Computed values

1. Ba₂InO₄ (space group I4/mmm), (001) facet, film 13.1 angstroms in thickness: r²SCAN surface energy 0.56 J/m²
2. Cr₃WMo₂C₆ (space group P3m1), neutral point defect V_{Mo} (site 1 of 2), 48 atoms per supercell: r²SCAN+SOC density of states within about 0.4 eV of the Fermi level 0.315 states/eV per atom
3. Na₂CdMnCl₆ (space group R3), neutral point defect V_{Na} (site 1 of 2), 30 atoms per supercell: BLYP net spin moment of the cell 14 μB, largest spin moment on one atom 4.436 μB
4. Pd₁₂CuSn₃ (space group P4/mmm), neutral point defect Cu_{Sn} (site 2 of 2), 32 atoms per supercell: HSEsol density of states within about 0.4 eV of the Fermi level 0.484 states/eV per atom
5. Ti₅Sb (space group Cmmm), (100) facet, film 12.0 angstroms in thickness: GGA-PBEsol density of states within about 0.2 eV of the Fermi level 1.323 states/eV per atom
6. CuZn₂Al, (100) thin film, approximately 9 Å thick, indexed in the ordered unit cell, with In on the outermost Al sites: GGA-PBEsol density of states within about 0.2 eV of the Fermi level 0.266 states/eV per atom
7. GaAlS₃ (space group Pnma), (010) facet, film 5.3 angstroms in thickness: GGA-PBEsol theoretical band gap 2.23 eV
8. Sc₃SnO (space group Pm-3m), neutral point defect V_{Sn}, 35 atoms per supercell: r²SCAN density of states within about 0.4 eV of the Fermi level 0.817 states/eV per atom
9. TiPtAu, (001) thin film, approximately 8 Å thick, indexed in the ordered unit cell, with Ag on the outermost Au sites: r²SCAN work function 4.44 eV
10. Pb₂Sn₂S₃Se (space group P4mm): HSE formation energy -0.46 eV per atom
11. Ti₅ZnSb₂ (space group I4/mcm), (100) facet, film 10.4 angstroms in thickness: r²SCAN surface energy 1.56 J/m²
12. Ta₃In₂Se₆ (space group C2), neutral point defect V_{In}, 33-atom supercell, referenced to the pure elements: HSE (remark: doubtful: it includes the strain energy of another functional's geometry) formation energy -0.15 eV